Simulation summary

Bi1 La1 Ni1 (space group P6₃/mmc, hexagonal) was studied in PET-OMat-S (machine-learned potential), where its G_Hill equals 24.36 GPa, its VRH Young's modulus equals 65.55 GPa, its C11 equals 113.8 GPa, its C12 equals 84.94 GPa, its C13 equals 43.91 GPa and its C33 equals 86.64 GPa.